Simulation summary

DFT (r2SCAN) predicts that SrLaAg$_3$ (Cmcm) has a nearest neighbours (Ag–Ag) of 2.73 Å, a nearest neighbours (La–Ag) of 3.23 Å and a nearest neighbours (Sr–Ag) of 3.38 Å.

r²SCAN+rVV10 gives CsCaNpBr$_6$ (P$\bar{3}$1c) a nearest neighbours (Ca–Br) of 2.89 Å, a nearest neighbours (Np–Br) of 2.90 Å and a nearest neighbours (Cs–Br) of 3.56 Å.

DFT (r2SCAN) predicts that Na$_2$ClF$_6$ (P2$_1$/c) has a nearest neighbours (Cl–F) of 1.79 Å and a nearest neighbours (Na–F) of 2.26 Å.

DFT (r2SCAN) predicts that Mn$_5$Pt$_6$Al (Cmmm) has a nearest neighbours (Pt–Al) of 2.66 Å and a nearest neighbours (Mn–Pt) of 2.68 Å.

DFT (r2SCAN) predicts that SrCaZnSn (F$\bar{4}$3m) has a nearest neighbours (Ca–Zn) of 3.36 Å and a nearest neighbours (Sr–Sn) of 3.36 Å.

r²SCAN+rVV10 gives KBaAs (P6$_3$/mmc) a nearest neighbours (Ba–As) of 3.27 Å and a nearest neighbours (K–K) of 3.53 Å.

r²SCAN+U gives LiMnFeF$_6$ (P321) a nearest neighbours (Fe–F) of 1.93 Å, a nearest neighbours (Li–F) of 1.99 Å and a nearest neighbours (Mn–F) of 2.08 Å.

DFT (r2SCAN) predicts that La$_4$C$_5$Cl$_2$ (C2/m) has a nearest neighbours (C–C) of 1.30 Å, a nearest neighbours (La–C) of 2.46 Å and a nearest neighbours (La–Cl) of 3.00 Å.